Calculated properties

Calculations on Ca2AgN (Cmcm) with GGA-PBEsol yield a density of 4.27 g/cm³, an energy above competing phases of 5 meV/atom and a states at Fermi level of 0.14 per eV per atom.
Calculations on the neutral V_{Pd} defect in HfPd2Zn (I4/mmm) with r²SCAN with the RPA's correction yield an energy of a vacancy of Pd with the RPA's correction of 2.43 eV.
With the study of a defect (r²SCAN+rVV10, against HSE06's band edges), we obtain for the P_{S} defect in HgZn2SiS5 (P1) a defect's formation energy in mid-gap, under the growth that favours it of 0.79 eV.
Calculations on SrCaSiO4 (P21/c) with r²SCAN+rVV10 yield a computed least direct gap of 5.49 eV.
Calculations on Ca7MoO7 (P4/nmm) with r²SCAN yield an energy of formation of -2.93 eV/atom.
With GGA-PBEsol, we obtain for Zr4Ni3Ge (Pmm2) a shear modulus of 41 GPa and a Young's modulus of 113 GPa.
Calculations on Sc2HfFe5Co (R-3m) with r²SCAN yield a largest atomic moment of 2.61 μB, a magnetisation of 0.94 T, a size of the spin polarisation at Fermi level of 5 % and a lead of parallel spins over the best other order of 55 meV per magnetic atom.
Calculations on RbSc4Zr3N8 (C2/m) with r²SCAN yield a shear modulus of 116 GPa and a Young's modulus of 287 GPa.
Calculations on a (10-2) slab of BiNiFeSbS2 (P21) with r²SCAN+rVV10 yield a surface energy of 0.77 J/m2.
Calculations on MgMoN2 (P63/mmc) with HSE yield an energy of formation of -0.94 eV/atom.
With r²SCAN, we obtain for the neutral V_{Ca} defect in K2Ca4Si8O21 (P-1) a change of the net moment by a vacancy of 2 μB.
With r²SCAN+rVV10, we obtain for the (001) surface of CuS2 (P-421m) a surface energy of 0.24 J/m2.